B$_2$NP (P$\bar{6}$m2), at 6 GPa
functional: PBE+D3(BJ)
relative change in volume ΔV/V$_0$: -11.81 %

α-quartz SiO2 (P3221), at 1.5 GPa
functional: GGA-PBEsol
relative change in volume ΔV/V$_0$: -4.191 %

HgBiO2 (P63/mmc), at 6 GPa
functional: GGA-PBE
relative change in volume ΔV/V$_0$: -7.685 %

Al2B4N5As (P3m1), at 1.5 GPa
functional: PBE+D3(BJ)
relative change in volume ΔV/V$_0$: -3.447 %

Cs$_2$TiCl$_3$Br$_3$ (R3m), at 1.5 GPa
functional: GGA-PBEsol
relative change in volume ΔV/V$_0$: -9.159 %

Si$_3$C$_2$Ge (P3m1), at 20 GPa
functional: GGA-PBEsol
relative change in volume ΔV/V$_0$: -10.81 %

InGaN$_2$ (P4/mmm), at 5 GPa
functional: GGA-PBEsol
relative change in volume ΔV/V$_0$: -2.412 %

CdPbO2 (P4mm), at 6 GPa
functional: rev-vdW-DF2
relative change in volume ΔV/V$_0$: -13.08 %

Ga$_5$Te$_3$S$_2$ (I4/mmm), at 2 GPa
functional: PBE+D3(BJ)
relative change in volume ΔV/V$_0$: -3.466 %

HfTaSnS6 (P3m1), at 4 GPa
functional: PBE+D3(BJ)
relative change in volume ΔV/V$_0$: -7.764 %

MoP (P-6m2), at 2.5 GPa
functional: GGA-PBEsol
relative change in volume ΔV/V$_0$: -1.043 %

paraelectric lithium niobate, at 16 GPa
functional: GGA-PBEsol
relative change in volume ΔV/V$_0$: -8.153 %

ScAlP$_2$ (P3m1), at 2 GPa
functional: GGA-PBE
relative change in volume ΔV/V$_0$: -2.703 %

Zn$_5$Sn (R32), at 10 GPa
functional: GGA-PBE
relative change in volume ΔV/V$_0$: -14.07 %

alpha-tungsten trioxide (P4/ncc), at 2 GPa
functional: GGA-PBEsol
relative change in volume ΔV/V$_0$: -2.895 %

TaSiC2 (P3m1), at 3 GPa
functional: GGA-PBEsol
relative change in volume ΔV/V$_0$: -1.376 %